Computed values

| Crystal | Symmetry | Case | Functional | Remark | Result |
|---|---|---|---|---|---|
| Hf₂PSe₂ | R3̄m | substitutional Zr on the Hf site, 1 in 14 | r²SCAN+D3(BJ) | - | substitution energy -0.21 eV |
| VCoPtPd | I4̄m2 | - | SevenNet-l3i5 (machine-learned potential) | - | heat of formation -0.28 eV/atom |
| La3Ir | - | (100) film, about 11 Å thick | HSE12s | - | electronic DOS in a window of about ±0.2 eV centered on the Fermi energy 1.075 states/eV per atom |
| RuNi₄Al₅ | C2/m | (100) surface plane, 11.8 Å film | r²SCAN+rVV10 | - | electronic DOS in a window of about ±0.2 eV centered on the Fermi energy 0.409 states/eV per atom |
| Mg₂InAl₃O₈ | C2/m | substitutional Si on the Al site (4-fold site), 1 in 6 | r²SCAN | - | substitution energy 3.75 eV |
| CoIr₃Sb₄P₄ | P1 | - | GGA-PBEsol | - | hole conductivity effective mass (directional harmonic mean) 0.412 m0; ΔH_mix relative to IrSbP (P21/c) and CoSbP (P21/c) 15.87 meV per atom |
| Cs₂PbCl₂At₂ | I4/mmm | (100) surface plane, 11.3 Å film | HSE06 | - | ⟨dNN⟩ 3.147 Å; film thickness measured between the outermost atomic centers 8.931 Å; minimum interatomic distance 2.701 Å |
| MgGeAsP | I212121 | - | LDA | doubtful | effective mass of electrons 0.25 m0 |
| Mg₃NiO₄ | Pm3̄m | - | PBEsol+DMFT | - | largest long-lived d-shell local moment in the paramagnetic state 1.874 μB; largest equal-time local magnetic moment of any d shell 1.906 μB |
| Cu2In | Cmcm | (001) surface, 6.4 Å film | GGA-PBEsol | doubtful | electronic DOS in a window of about ±0.2 eV centered on the Fermi energy 0.501 states/eV per atom |
| LaYO₂Te | I4mm | - | TM | - | mean atomic volume 20.4 Å³ per atom |
| MnRh₂Al₃ | P4/mmm | (110) surface plane, 8.3 Å film | HSE06 | - | net magnetic moment μ 0.54 Bohr magnetons per atom |